When CsC3ON3 in P21/c is calculated with DFT-r2SCAN, the elastic stiffness C44 is 5.4 GPa, the elastic stiffness C55 is 11.3 GPa, the elastic stiffness C66 is 3.4 GPa, the elastic stiffness C15 is -3.2 GPa, the elastic stiffness C25 is 0.6 GPa and the elastic stiffness C35 is -1.3 GPa. We ran DFT-r2SCAN on PrZn₂PN₄ in I-42m (remark: 4f levels left out) and found that its calculated direct gap E_g^dir is 2.88 eV. When CaPtSi2 in Cmcm is calculated with DFT-r2SCAN, the colour parameter L* is 72, the a* is 1, the b* is 1 and the chroma C* is 1. We ran DFT-r2SCAN on YBi₂TaO₈ in Cmmm and found that its σ_abs/V for a small spherical nanoparticle in water at λ = 400–700 nm is 5.1 μm²/μm³ and its σ_abs/V for a small spherical nanoparticle in water at λ = 700–1350 nm is 8.9 μm²/μm³.